{"compound": "sinoite (Si2N2O)", "system": "substitutional Mn impurity at the Si site (Mn_{Si}), charge -2, spin 5/2, about C1 symmetry, nucleus: Mn with 1 O at 1.92 Å and 3 N at 1.99 to 2.02 Å, part of the defect and with the most spin", "method": "HSE06", "remark": "transition-metal guests' couplings missed their lab check; the orbital term is left out, and may be large", "isotropic part of the manganese-55 hyperfine interaction [MHz]": -119, "A_aniso(⁵⁵Mn) (A∥ = A_iso + 2A_aniso) [MHz]": 1.21}
{"compound": "zincblende BN", "system": "substitutional Mn impurity at the B site (Mn_{B}), charge -1, spin 5/2, about Td symmetry, nucleus: Mn with 4 N at 1.86 Å, part of the defect and with the most spin", "method": "PBEsol on HSE06 geometries", "remark": "transition-metal guests' couplings missed their lab check; the orbital term is left out, and may be large", "isotropic part of the manganese-55 hyperfine interaction [MHz]": -65.7, "A_aniso(⁵⁵Mn) (A∥ = A_iso + 2A_aniso) [MHz]": 0.00}